Compound & Symmetry & Case & Method & Remark & Work function minus that of the bare surface [eV] \\
\hline
Mo (molybdenum) & Im-3m, #229 & palladium as a solute on the (110) face, unreconstructed vicinal (5 4 -1) surface, steps along [1-11], terrace width 11.5 Å, one Pd per 8.1 Å of step length, Pd substituting for a surface-layer Mo atom at the foot of the step & PBEsol & converged only to about 0.04 eV & 0.03 \\
Rh (metallic rhodium) & Fm-3m, #225 & cobalt as a solute on the (111) face, unreconstructed stepped (332) surface, 12.3 Å wide terraces, close-packed B steps with triangular microfacets, one first-layer Rh at the terrace center replaced by Co every 8.0 Å parallel to the step & PBEsol & converged only to about 0.04 eV & 0.08 \\
Ru & P63/mmc & solute Mn on the (0001) surface, unreconstructed, with the B step (close-packed, with a triangular microfacet), on the vicinal (01-19) surface with terraces 10.5 Å wide on average, between A and B steps in turn, one Mn per 8.1 Å of step, with Mn as an adatom on the terrace, in an hcp hollow & PBEsol & converged only to about 0.04 eV & -0.25 \\